Simulation summary

As_Ga near the Al<sub>2</sub>O<sub>3</sub>/As-terminated In<sub>0.5</sub>Ga<sub>0.5</sub>As(001) interface (5.4 Å into the In0.5Ga0.5As from interface 2, the lower As-terminated (001) face of In0.5Ga0.5As against Al2O3, at a site bonded to 4 As) was studied in HSE06 (remark: one site in one model; one charge is only metastable; not converged with the cell's size; this method missed its lab check), where its transition level above valence band of In0.5Ga0.5As (0/-2) equals 0.88 eV, its transition level below conduction band of In0.5Ga0.5As (0/-2) equals -0.36 eV, its transition level above valence band of amorphous Al2O3 (0/-2) equals 4.47 eV, its transition level below conduction band of amorphous Al2O3 (0/-2) equals 0.97 eV, its transition level above valence band of In0.5Ga0.5As (-1/-2) equals 0.66 eV and its transition level below conduction band of In0.5Ga0.5As (-1/-2) equals -0.14 eV.